Computed values

[r²SCAN-L] trigonal rubidium tellurite (Rb2TeO3) (space group P321, trigonal), (0001)-plane biaxial strain: +0.75%: energy relative to the unstrained cell = 0.399 meV/atom, mean in-plane stress, positive in tension = 0.485 GPa
[PBEsol] rhombohedral CdInPS (space group R3m, rhombohedral), uniaxial strain ∥ [0001]: +2.4%: calculated band gap = 0.51 eV
[PET-MAD-S 1.6 (machine-learned potential)] Nb6AlIn2C3 (space group Cm): formation energy = -0.55 eV/atom
[r²SCAN+SOC] tetragonal Ti-Nb-Mo-Al compound TiNbMoAl (space group P4mm, tetragonal): volume = 16.4 Å³/atom